Calculated properties

Task: estimate the r²SCAN molecular dynamics result for the recoil ejection of AlF2 from the surface of fluorinated α-Al2O3(0001), with 5.1 terminal F and 5.1 bridging F per nm² (kick along the outward normal to the group AlF2 as a whole with ligands that it shared with its neighbours, which has 2 Al-O and 2 F-Al bonds to the surface and whose Al lies 1.61 Å below the highest atom, 1.37 nm² cell at 0 K) (remark: not checked against measurements).
Answer: estimated outward translational kinetic energy of emitted AlF2 far from the surface, given a recoil of 14.82 eV 0.23 eV and estimated outward translational kinetic energy of emitted AlF2 far from the surface, given a recoil of 15.64 eV 1.26 eV